First-principles data

PBE+U predicts that CsMn₃P₅O₁₉ in #8 has a lattice parameter a of 9.276 Å, a b-axis length of 14.05 Å, a c-axis length of 6.244 Å and a cell angle beta (conventional cell) of 105.6 degrees.
DFT-LDA predicts that Ag2GaVTe4 in I-4 (+2% uniaxial strain along [001]) has a lattice parameter a of 6.098 Å, a c-axis length of 12.36 Å, a D_calc of 6.118 g cm⁻³, a mean distance to the closest neighbouring atom of 2.615 Å, a smallest first-neighbour distance of vanadium of 2.576 Å and a maximum first-shell V–neighbour separation r_max of 2.576 Å.
PBE+U gives K₄Co₃O₅ in #2 a lattice parameter a of 6.108 Å, a b-axis length of 8.603 Å and a c-axis length of 9.023 Å.
r²SCAN predicts that PbSiCS in #160 (under an applied pressure of 2 GPa) has a lattice parameter a of 3.531 Å, a c-axis length of 23.54 Å, a D_calc of 5.475 g cm⁻³, a mean distance to the closest neighbouring atom of 2.016 Å and a S-site bond length averaged over the 3 nearest neighbours of 2.328 Å.
GGA-PBE gives CoCu in #164 a lattice parameter a of 2.518 Å, a c-axis length of 8.327 Å, a D_calc of 8.897 g cm⁻³ and a mean distance to the closest neighbouring atom of 2.467 Å.
r²SCAN predicts that CsRb₃Au₄ in #229 has a lattice parameter a of 8.304 Å, a D_calc of 6.827 g cm⁻³ and a mean distance to the closest neighbouring atom of 3.596 Å.
GGA-PBEsol gives FePtNi₂ in #25 (uniaxial [100] strain of +0.75%) a lattice parameter a of 3.709 Å, a b-axis length of 3.679 Å, a c-axis length of 10.56 Å, a D_calc of 12.74 g cm⁻³, a mean distance to the closest neighbouring atom of 2.514 Å and a smallest first-neighbour distance of iron of 2.444 Å.
r²SCAN gives Al4HfZrC5 in R3m (-0.75% biaxial strain in the (0001) plane) a lattice parameter a of 3.303 Å, a c-axis length of 41.01 Å, a D_calc of 5.628 g cm⁻³, a mean distance to the closest neighbouring atom of 2.075 Å, a smallest first-neighbour distance of hafnium of 2.321 Å and a maximum first-shell Hf–neighbour separation r_max of 2.351 Å.
GGA-PBE predicts that InGaAsSb in #156 (ε_biax = +0.5% in the (0001) plane) has a lattice parameter a of 4.393 Å, a c-axis length of 7.247 Å, a D_calc of 5.227 g cm⁻³, a mean distance to the closest neighbouring atom of 2.662 Å, a smallest first-neighbour distance of antimony of 2.700 Å and a maximum first-shell Sb–neighbour separation r_max of 2.786 Å.
GGA-PBEsol gives ZrHfMo₄N₆ in #164 (uniaxial [0001] strain of -2%) a lattice parameter a of 2.911 Å, a c-axis length of 16.89 Å, a D_calc of 9.884 g cm⁻³, a mean distance to the closest neighbouring atom of 2.175 Å, a smallest first-neighbour distance of hafnium of 2.227 Å and a maximum first-shell Hf–neighbour separation r_max of 2.227 Å.
GGA-PBE predicts that Si₃C₅ in #215 has a lattice parameter a of 4.202 Å, a D_calc of 3.230 g cm⁻³, a mean distance to the closest neighbouring atom of 1.746 Å, a smallest first-neighbour distance of carbon of 1.668 Å and a maximum first-shell C–neighbour separation r_max of 1.876 Å.
PBE+U predicts that Rb₃Fe₂F₇ in #139 has a lattice parameter a of 4.304 Å and a c-axis length of 22.01 Å.